Computed values

An In atom (bonded to 6 O; 2.35 Å from the defect) at an O vacancy (charge +2; the missing O was bonded to 3 In and 1 Ga; nearest metals Ga at 2.0 Å, In at 2.3 Å, In at 2.4 Å, In at 2.9 Å and In at 3.5 Å) in amorphous In-Ga-Zn-O (In:Ga:Zn = 10:1:1) was studied in HSE06 on r2SCAN geometries (remark: such values missed their lab check, which had only other elements; a learned potential made the glass; includes a lasting rearrangement of the glass; the sign means little, as η is near 1), where its ¹¹⁵In nuclear quadrupole coupling constant (C_Q) equals -264 MHz.